Simulation summary

amorphous Nb68Ti32 oxide; r²SCAN+rVV10 (remark: a learned potential made the glass); Cahill-Watson-Pohl minimum thermal conductivity at T = 300 K 0.92 W/m·K; high-temperature minimum thermal conductivity (Cahill model) 1.0 W/m·K; longitudinal acoustic velocity 5.04 km s⁻¹; shear wave speed 2.78 km s⁻¹
amorphous 70.4Al$_2$O$_3$·14.8La$_2$O$_3$·14.8TiO$_2$; r²SCAN+rVV10 (remark: a learned potential made the glass); mass per unit volume 3.91 g/cm^3
amorphous Si$_{0.59}$Al$_{0.41}$O$_{0.77}$N$_{0.683}$; r²SCAN+rVV10 (remark: a learned potential made the glass); density (d) 2.931 g/cm^3; elastic modulus (E) 177.700 GPa; mean cation coordination number 4.138; mean bond distance 1.761 Å; formation energy -2.093 eV/atom
amorphous 27.3In$_2$O$_3$·16.5Al$_2$O$_3$·28.8SiO$_2$·27.3SnO$_2$; r²SCAN+rVV10 (remark: a learned potential made the glass); mass per unit volume 5.25 g/cm^3